Computed values

ωB97X-D3(BJ) gives the protolytic elimination of HF from Nb(NH₂)₃F₂ + NH₃ to form Nb(NH₂)₄F in the gas phase a Nb-F distance (reacting bond in the first reactant) of 1.90 Å, a Nb-F Mayer bond order (reacting bond in the first reactant) of 0.94, a Hirshfeld charge on the Nb in the first reactant of 0.96 e, a H-N distance (reacting bond in the second reactant) of 1.01 Å and a H-N Mayer bond order (reacting bond in the second reactant) of 1.00.